crystal  symmetry  method  result
NbCrS5  P2_1/m, no. 11  r2SCAN+rVV10  worst-axis resistivity scaling figure of merit ρ0 × λ 349 ×10⁻¹⁶ Ω m²; spin polarisation of the current 4 %
Ag4Mg8La  I4/mmm, no. 139  r²SCAN  worst-axis resistivity scaling figure of merit ρ0 × λ 16.2 ×10⁻¹⁶ Ω m²
ZrHfSi2  Pmc2_1, no. 26  r²SCAN  worst-axis resistivity scaling figure of merit ρ0 × λ 35.5 ×10⁻¹⁶ Ω m²
Al4Ga3CuLa2  P-4m2, no. 115  r²SCAN  worst-axis resistivity scaling figure of merit ρ0 × λ 61.4 ×10⁻¹⁶ Ω m²